Calculated properties

At the AM05 level, a neutral Al-on-Lu antisite in LuCuAl (space group P31m) (27-atom cell) shows an electronic density of states near the Fermi level (within about 0.4 eV) of 0.482 states/eV per atom.
At the MACE-MPA-0+D3(BJ) (machine-learned potential) level, monoclinic ordered Mg$_{0.25}$Zn$_{0.75}$O (010) (space group P2$_1$/m) (6.0 Å thick) shows an E$_{surf}$ of 1.95 J m-2.
According to SG4, a Te atom occupying a Se lattice site in Ni$_3$In$_2$Se$_2$ shandite (1 out of 8) has an electronic density of states near the Fermi level (within about 0.4 eV) of 0.500 states/eV per atom.
At the r2SCAN+rVV10 level, a Cr atom occupying a B lattice site in zinc-blende boron phosphide (1 out of 27) shows a net magnetic moment of the simulation cell (spin only) of 3 μB and a maximum local spin moment of 2.427 μB.
According to PET-OMat-S (machine-learned potential), orthorhombic Cu$_2$Ag$_3$Al$_4$ (space group Fmm2) has a bulk modulus K of 96 GPa.
At the SevenNet-0+D3(BJ) (machine-learned potential) level, tetragonal Y$_2$VAsO$_8$ (space group I-4m2) shows a bulk modulus K of 132 GPa.
At the HSE06 hybrid DFT level, a Sb atom occupying a Pt lattice site (next to 6 S) in a sheet of Pt$_3$SeS$_5$ (1 out of 9) shows a ΔE$_{sub}$ of 1.32 eV.
At the r2SCAN+rVV10 level, cubic VMnAl$_2$ (110) (space group F-43m) (4.1 Å thick) (remark: doubtful) shows a net spin moment of 0.51 μB/atom.